Simulation summary

Formula; System; Functional; Remark; (+2/+1) charge transition level above the VBM of amorphous InGaZnO4 [eV]
interstitial Ga near the interface of a-SiO2 on a-InGaZnO4 (interface model 2); z = 2.3 Å into a-SiO2 (z = 0 at interface 2), nearest bonded atoms 5 O at q = +3 and 1 O at q = +1; r²SCAN; "one site in one model; a metastable level in HSE06; its depth differs with its charge; the same calculation in HSE06 missed its lab check"; 1.01